potassium pyrotellurite (P2_1/c, monoclinic) / r2SCAN meta-GGA / constant-volume specific heat capacity at 298 K 0.449 J/(g K)
ZnY2O4 (C2/m, monoclinic) / r2SCAN meta-GGA / constant-volume specific heat capacity at 298 K 0.459 J/(g K)
Ga2SbP (I-42d) / r2SCAN meta-GGA / constant-volume specific heat capacity at 298 K 0.312 J/(g K)
InCuSrSe3 (P2_1/m, monoclinic) / r²SCAN+rVV10 / constant-volume specific heat capacity at 298 K 0.288 J/(g K)